DFT results

Pt₄Ni₂TaSc (Pmm2, no. 25) by r²SCAN => plasma energy ħω_p 3.09 eV, Fermi velocity vF (rms) 3.16 ×10⁵ m/s, figure of merit ρ0λ 18.1 ×10⁻¹⁶ Ω m², lowest free-carrier plasma energy 2.63 eV, largest intraband plasma frequency 3.46 eV, electrical resistivity times electron mean free path (ρ·λ) for transport along the best axis 13.8 ×10⁻¹⁶ Ω m²